Si_C near the 4H-SiC(11$\bar{2}$0)/SiO$_{2}$ interface, on the 4H-SiC side, 6.8 Å from interface 1, site with 4 Si nearest neighbors
functional: TASK
remark: one site in one model; the same calculation in HSE06 missed its lab check
(+1/0) charge transition level above the VBM of 4H-SiC: 0.04 eV